Simulation summary

- 211 MAX phase Ta2AlC: r2SCAN, corrected for spin-orbit coupling formation energy -0.60 eV per atom
- alpha-quartz GeO2 (space group P3121): MS2 formation energy -1.71 eV per atom [measured: formation enthalpy -131.7 kcal/mol (quartz type)]
- pentaniobium trisilicide (space group I4/mcm): revPBE formation energy -0.68 eV per atom [measured: formation enthalpy -108 kcal/mol, or -0.585 eV/atom (298 K)]
- Ba3InS4Cl (space group I4/mcm): vdW-DF-cx formation energy -1.93 eV per atom
- orthopyroxene manganese metagermanate: revPBE+D3 (remark: D3 may have made this false) formation energy -1.57 eV per atom
- stannite Cu2ZnGeSe4 (space group I-42m): HSEsol formation energy -0.49 eV per atom
- NaTl-type lithium aluminide: PET-OMATPES (a learned potential that was trained on r2SCAN), at its own relaxed structure and not DFT's formation energy -0.22 eV per atom [measured: formation enthalpy -0.249 eV/atom (298 K)]
- KInS2 (space group C2/c): SCAN formation energy -1.15 eV per atom